DFT results

BaAl<sub>2</sub>S<sub>4</sub> [Ama2] / DFT-HSE06 / computed min. direct gap 4.75 eV; vs observed: BaAl2S4 (cubic, Pa-3): band gap = 4.1 eV
CsPbScO<sub>4</sub> [P2<sub>1</sub>/m] / DFT-HSE06 / computed min. direct gap 3.05 eV
BOF [P3m1] / DFT-HSE06 / computed min. direct gap 11.05 eV
Na<sub>3</sub>Cu<sub>3</sub>As<sub>2</sub> [R-3m] / DFT-PBE / computed min. direct gap 0.55 eV
SbSF [Cmc2<sub>1</sub>] / DFT-HSE06 / computed min. direct gap 2.11 eV
russellite Bi<sub>2</sub>WO<sub>6</sub> / HSE06+D3 / computed min. direct gap 3.34 eV / computed E<sub>gap</sub> with SO coupling 3.26 eV / density 9.71 g cm⁻³ / E<sub>hull</sub> (compound itself excluded from the hull) -47 meV per atom; vs observed: density = 9.5 g/cm³
MnO [P6<sub>3</sub>mc] / r²SCAN+U / computed min. direct gap 0.56 eV
Mn4NF5 [Cmmm] / r²SCAN+U / computed min. direct gap 2.62 eV
LiTlBe<sub>2</sub>S<sub>4</sub> [I-4] / DFT-HSE06 / computed min. direct gap 2.47 eV
MgZn<sub>2</sub>BeTe<sub>4</sub> [I-42m] / HSEsol / computed min. direct gap 2.68 eV / density 5.10 g cm⁻³ / E<sub>hull</sub> (compound itself excluded from the hull) 19 meV per atom
AgBa<sub>2</sub>InO<sub>4</sub> [P4/mmm] / DFT-HSE06 / computed min. direct gap 3.30 eV
PdPt<sub>2</sub>I<sub>6</sub> [P-1] / DFT-HSE06 / computed min. direct gap 1.57 eV
Na<sub>2</sub>CdO<sub>2</sub> [P2<sub>1</sub>/c] / DFT-r2SCAN / computed min. direct gap 1.36 eV
Mg<sub>2</sub>Hf<sub>5</sub>O<sub>12</sub> [P1] / DFT-HSE06 / computed min. direct gap 6.15 eV
Ag<sub>2</sub>SrSiS<sub>4</sub> [I222] / DFT-HSE06 / computed min. direct gap 2.08 eV
Te<sub>2</sub>Se [P3m1] / DFT-HSE06 / computed min. direct gap 0.78 eV
Pb(OH)2 [Pnnm] / DFT-HSE06 / computed min. direct gap 3.69 eV
Li<sub>2</sub>VF<sub>6</sub> [P4<sub>2</sub>/mnm] / r²SCAN+U / computed min. direct gap 1.50 eV
Rb<sub>3</sub>Ag<sub>3</sub>P<sub>2</sub> [R-3m] / DFT-HSE06 / computed min. direct gap 2.09 eV
chalcopyrite CuAlSe<sub>2</sub> / HSEsol / computed min. direct gap 2.29 eV / density 4.85 g cm⁻³ / E<sub>hull</sub> (compound itself excluded from the hull) -80 meV per atom; vs observed: band gap = 2.67 eV (chalcopyrite, 298 K), density = 4.7 g/cm³ (chalcopyrite)
Ba<sub>2</sub>LuNbO<sub>6</sub> [Fm-3m] / DFT-HSE06 / computed min. direct gap 4.59 eV / density 7.22 g cm⁻³ / E<sub>hull</sub> (compound itself excluded from the hull) -73 meV per atom
Ca<sub>2</sub>Mn<sub>3</sub>O<sub>8</sub> [R-3m] / DFT-HSE06 / computed min. direct gap 3.50 eV
RbAuF4 [C2/m] / DFT-HSE06 / computed min. direct gap 4.89 eV
TlGaO<sub>2</sub> [P2<sub>1</sub>2<sub>1</sub>2<sub>1</sub>] / DFT-HSE06 / computed min. direct gap 3.83 eV